Task: estimate the r2SCAN meta-GGA result for an O atom (bonded to 1 In and 2 Ga; 3.70 Å from the defect) at an O vacancy (charge +2; the missing O was bonded to 3 In; nearest metals In at 2.3 Å, In at 2.5 Å, In at 2.7 Å, In at 3.2 Å and Ga at 3.5 Å) in melt-quenched amorphous InGaZnO₄ (quench rate 270 K/ps) (remark: such values missed their lab check; a learned potential made the glass).
Answer: NQCC C_Q for ¹⁷O 5.14 MHz and electric field gradient asymmetry parameter 0.47